DFT results

Within harmonic transition-state theory on rev-vdW-DF2, the surface reaction CH$_{3}$OH_ads → CH$_{3}$_ads + OH_ads at the Hf/N-terminated (100) surface of HfN (remark: this method missed its lab check on barriers) is found to have a 200 °C forward rate constant, log10(k/s⁻¹) of 5.3, a 300 °C forward rate constant, log10(k/s⁻¹) of 6.8, a 400 °C forward rate constant, log10(k/s⁻¹) of 7.8, a log10 of the reverse rate coefficient in s⁻¹ per surface site at 300 °C, for unit coverages of the reacting species of -13.7 and a log10 of the reactive sticking probability at 300 °C of -2.0.

Within HSE06 + transition-state theory with a kT/h prefactor, V_O defect in the interface region of a-La$_{2}$O$_{3}$ on a-HfO$_{2}$ (0.5 Å into the amorphous La2O3 from interface 1, total charge +2, reaction: among the atoms of H in the O vacancy + H on a nearby anion, a step that breaks La-O, La-O, La-O, La-O, La-H, Hf-O, Hf-H and O-H and forms La-H, La-O, La-O, La-O, La-H, La-H, O-H, Hf-O and Hf-H) (remark: one path at one site in one model; a more direct path may be much lower; may include a change elsewhere in the stack; not checked against measurements) is found to have a log10 k_−1 (k_−1 in s⁻¹, reverse step, ZPE-corrected) at 125 °C of 0.4 and a log10 k_−1 (k_−1 in s⁻¹, reverse step, ZPE-corrected) at 400 °C of 5.7.